DFT results

We ran PET-MAD-S 1.6 (machine-learned potential) on TaZrHfN3 (P3m1) and found that its average volume per atom is 12 A^3/atom.

We ran DFT (LDA) on PdCo2 (P-3m1) (+1.5% biaxial (0001) strain at constant perpendicular cell length) and found that its electronic DOS in a window of about ±0.2 eV centered on the Fermi energy is 0.915 states/eV per atom, its mean carrier speed at the Fermi energy is 3.606 10⁵ m/s, its spin polarization around the Fermi energy is -58.98 %, its highest spin magnetic moment among all atomic sites is 1.702 μB, its elastic strain energy is 9.212 meV/atom and its direction-averaged in-plane stress σip (positive for tension) is 8.049 GPa.

When MoP2 (C2/m) (+1.5% biaxial strain in the (001) plane) is calculated with PET-OMAD-S (machine-learned potential), the elastic strain energy is 6.373 meV/atom and the direction-averaged in-plane stress σip (positive for tension) is 4.563 GPa.

When Sb3Fe2AlO9 (Cmmm) is calculated with PET-OMat-S (machine-learned potential) (remark: without LO-TO splitting), the maximum zone-center phonon frequency (no LO-TO splitting) is 765 cm^-1.

We ran revPBE on ZrY2N2S2 (P-6m2) and found that its calculated VBM–CBM gap is 0.9 eV.

We ran DFT (LDA) on W2CoNi (P4/mmm) (remark: not the ground state) and found that its total magnetic moment per atom is 0.0 μ_B/atom.

When ordered Hf0.5Ti0.5B (Pmc21) (under uniaxial strain of -1% in the [100] direction) is calculated with DFT (PBEsol), the lattice constant a is 3.089 Å, the lattice parameter b is 4.740 Å, the lattice parameter c is 6.288 Å, the mass density is 8.947 g cm⁻³, the average nearest-neighbor distance is 2.107 Å and the shortest B–neighbor distance in the first coordination shell is 1.820 Å.

We ran DFT (PBE) on ordered CoGe0.5Si0.5 (P21) (under uniaxial strain of -1.5% in the [001] direction) and found that its electronic DOS in a window of about ±0.4 eV centered on the Fermi energy is 0.441 states/eV per atom, its elastic strain energy is 1.995 meV/atom and its uniaxial stress σ (positive in tension) is -3.683 GPa.

We ran DFT (PBE) on CsTaTe3 (P63/mmc) (remark: doubtful: it includes the strain energy of another functional's geometry) and found that its formation enthalpy is -0.6 eV per atom.

When A7 antimony (under uniaxial strain of -0.75% in the [1-100] direction) is calculated with DFT (r2SCAN) (remark: doubtful), the electronic DOS in a window of about ±0.2 eV centered on the Fermi energy is 0.061 states/eV per atom.

When ordered Cd0.2Zn0.8S (P3m1) (-2% equibiaxial strain in (0001)) is calculated with DFT (PBEsol), the average volume per atom is 20 A^3/atom.

When a freestanding sheet of ordered Hf0.5Zr0.5S2 (uniaxial ε = +1.6% along the shortest lattice translation) is calculated with DFT (PBEsol), the E_vac − E_VBM is 6.3 eV.

When ordered Si0.25Ge0.75O2 (Immm) is calculated with DFT (PBEsol), the hole conductivity effective mass (directional harmonic mean) is 1.258 m₀.

When GaB12C2 (R-3m) (-2.4% uniaxial strain along [0001]) is calculated with DFT (PBEsol), the elastic strain energy is 6.821 meV/atom and the uniaxial stress σ (positive in tension) is -11.46 GPa.

When Sc2Ge2Te5 (P-3m1) (under +2.25% shear between [1-100] and [0001]) is calculated with DFT (LDA), the calculated VBM–CBM gap is 0.7 eV.

We ran DFT (LDA) on Sc4AsN3 (Cm) and found that its frequency of the lowest Γ-point optical mode (negative values denote imaginary frequencies) is 99.70 cm^-1.

When ordered ZnS0.5Se0.5 (P3m1) (under uniaxial strain of -0.75% in the [11-20] direction) is calculated with DFT (PBE), the calculated VBM–CBM gap is 1.4 eV.

We ran DFT (PBEsol) on ordered Ge2.5Si0.5N4 (R-3m) (+3% equibiaxial strain in (0001)) and found that its average volume per atom is 10 A^3/atom.

When Mn3Fe13 (P4/mmm) (+1.5% equibiaxial strain in (001)) is calculated with DFT (PBEsol), the electronic DOS in a window of about ±0.4 eV centered on the Fermi energy is 1.119 states/eV per atom, the spin polarization around the Fermi energy is 41.54 %, the highest spin magnetic moment among all atomic sites is 2.236 μB, the elastic strain energy is 4.460 meV/atom and the direction-averaged in-plane stress σip (positive for tension) is 4.546 GPa.

We ran vdW-DF-C09 on Al5GaInAs7 (Cm) (under uniaxial strain of -2% in the [010] direction) and found that its CBM effective mass is 0.08 m₀.

When YAlO3 (I4/mcm) is calculated with DFT (PBE) (remark: doubtful: it includes the strain energy of another functional's geometry), the energy relative to the R-3c phase is 21.50 meV/atom.

When ordered PbHf0.5Ti0.5O3 (P4/mmm) is calculated with DFT (r2SCAN) (remark: doubtful), the CBM effective mass is 0.80 m₀.

We ran DFT (LDA) on a freestanding sheet of molybdenum disulfide (at the lattice parameters of MoSe2) and found that its CBM depth below vacuum is 4.8 eV.

We ran DFT (PBE) on BiBPAs (R3m) and found that its calculated VBM–CBM gap is 0.0 eV.